Compound & Symmetry & System & Theory & Result \\
\hline
cubic InPd4Lu & F-43m, no. 216 & constrained to the LuCu4In lattice & HSE06 hybrid DFT & lowest optical phonon at the zone centre (negative if imaginary) -69.75 cm⁻¹ \\
tetragonal ordered Mg0.5Zn0.5Se0.25Te0.75 & P-4m2, no. 115 & - & MACE-MPA-0 (machine-learned potential) & lowest optical phonon at the zone centre (negative if imaginary) 43.65 cm⁻¹ \\
monoclinic AuGeTaO5 & C2/c, no. 15 & - & DFT (PBEsol) & lowest optical phonon at the zone centre (negative if imaginary) -131.6 cm⁻¹; mean electronic relative permittivity 5.300; long-wavelength refractive index (mean over directions) 2.302 \\
rhombohedral LaKTe2 & R3m, no. 160 & - & r2SCAN meta-GGA & lowest optical phonon at the zone centre (negative if imaginary) 76.96 cm⁻¹; mean lattice thermal conductivity at 300 K 2.186 W/(m K); lattice thermal conductivity across the c axis at 300 K 2.748 W/(m K); lattice thermal conductivity along the c axis at 300 K 1.063 W/(m K); mean lattice thermal conductivity at 300 K with a single isotope of each element 2.211 W/(m K) \\